[r2SCAN+rVV10] Cu2SiTe3 (space group Cc), at 300 K: lattice component of thermal conductivity (κl) = 7.0 W/m-K, κL (isotopically pure) = 7.1 W/m-K, lattice contribution to the thermal conductivity with 100 nm grains = 3.1 W/m-K, lattice thermal diffusivity αL = 4.6 mm²/s, CV = 1.53 MJ/(m³ K), specific-heat-weighted anharmonic phonon linewidth in percent of frequency = 1.2
[r2SCAN] orthorhombic La2HfO5 (space group No. 62), for T = 300 K: κL,a = 3.8 W/m-K, κ_lat (b axis) = 8.7 W/m-K, κ_lat (c axis) = 3.8 W/m-K